Computed values

LDA predicts that GeMoSi$_5$Ti$_2$ (Cm, No. 8) (on the lattice of MoW2GeSi5) has a density of states within about 0.2 eV of the Fermi level of 0.480 states/eV per atom.
PBEsol predicts that α-MoSi2 (I4/mmm) (at 12 GPa) has a density of states within about 0.2 eV of the Fermi level of 0.086 states/eV per atom.
WC gives Heusler CoCu$_2$Sn a density of states within about 0.2 eV of the Fermi level of 0.815 states/eV per atom, a mean Fermi velocity of 3.685 10⁵ m/s, a spin polarisation near the Fermi level of -45.56 % and a largest spin moment on one atom of 0.914 μB.
PBEsol gives Co$_3$Si$_4$Ti$_2$ (P$\bar{3}$m1, No. 164) a density of states within about 0.2 eV of the Fermi level of 0.701 states/eV per atom.
PBEsol predicts that CrMnO$_4$ (Cmmm, No. 65) (at 5 GPa) has a density of states within about 0.2 eV of the Fermi level of 0.359 states/eV per atom, a spin polarisation near the Fermi level of -66.72 % and a largest spin moment on one atom of 2.372 μB.
PBE+D3(BJ) predicts that TaReSe3Te (P3m1) has a density of states within about 0.2 eV of the Fermi level of 0.840 states/eV per atom and a largest spin moment on one atom of 0.000 μB.
PBE predicts that MoTa$_2$W$_2$ (Fmm2, No. 42) has a density of states within about 0.2 eV of the Fermi level of 0.551 states/eV per atom.
SCAN predicts that C$_3$Ge$_2$Pb$_5$ (P3m1, No. 156) (at 4.5 GPa) has a density of states within about 0.2 eV of the Fermi level of 0.219 states/eV per atom.
rev-vdW-DF2 predicts that Fe$_2$Si$_2$Zr (I4/mmm, No. 139) (+1.2% biaxial strain in the (001) plane) has a density of states within about 0.2 eV of the Fermi level of 0.622 states/eV per atom and a mean in-plane stress, positive in tension of 3.180 GPa.
r2SCAN gives HfZr2TiN4 (P2/m) (+3.6% biaxial strain in the (001) plane) a density of states within about 0.2 eV of the Fermi level of 0.373 states/eV per atom, an energy relative to the unstrained cell of 39.84 meV/atom and a mean in-plane stress, positive in tension of 15.58 GPa.
PBE+D4 predicts that HgIn (R-3m) (-2.25% biaxial strain in the (0001) plane) has a density of states within about 0.2 eV of the Fermi level of 0.445 states/eV per atom and a mean Fermi velocity of 12.20 10⁵ m/s.
r2SCAN predicts that LuTi5 (P6/mmm) has a density of states within about 0.2 eV of the Fermi level of 1.861 states/eV per atom.